DFT results

Compound, Symmetry, Case, Theory, Result, observed
trigonal Gd8O8Se3S, "P-3m1, trigonal", -, SevenNet-l3i5 (machine-learned potential), shear modulus (VRH average) 49.51 GPa; aggregate Young's modulus Y (VRH) 128.0 GPa; c11 163.8 GPa; c12 75.79 GPa; c13 69.84 GPa; c33 167.2 GPa, -
W, Im-3m, "(110) surface, 13.4 Å film", MACE-MPA-0 (machine-learned potential), E_surf 3.26 J/m², W (Im-3m): mean surface energy 2.9 J/m² (crystal-vapour)